DFT results

| compound | space group | theory | remark | magnetic moment per atom [Bohr magnetons per atom] |
|---|---|---|---|---|
| FeCuBi<sub>2</sub>O<sub>6</sub> | R3 | r2SCAN+U | - | 0.3 |
| Sc<sub>2</sub>CaS<sub>4</sub> | Pnma | r2SCAN | - | 0.0 |
| Cr<sub>4</sub>InSe<sub>8</sub> | F-43m | r2SCAN | - | 0.8 |
| InCdAgSe<sub>3</sub> | C222<sub>1</sub> | r2SCAN | - | 0.0 |
| Pd<sub>2</sub>YO<sub>4</sub> | I4<sub>1</sub>/a | r2SCAN | - | 0.0 |
| Ga<sub>2</sub>Zn<sub>15</sub>Y<sub>2</sub> | R-3m | r2SCAN | - | 0.0 |
| CrB-type YGe | - | optB86b-vdW | - | 0.0 |
| Ta<sub>3</sub>Zr<sub>5</sub>Ba<sub>3</sub>LiO<sub>21</sub> | Cmc2<sub>1</sub> | r2SCAN | - | 0.0 |
| Er<sub>4</sub>Sb<sub>3</sub> | I-43d | r2SCAN+rVV10 | 4f moments left out; the magnetic order is undecided | 0.1 |
| Cu<sub>4</sub>Y<sub>5</sub>La | P4/mmm | r2SCAN | - | 0.0 |
| orthorhombic CuSrO<sub>2</sub> | - | r2SCAN | - | 0.0 |
| Zn<sub>2</sub>CdO<sub>3</sub> | Cc | r2SCAN+rVV10 | - | 0.0 |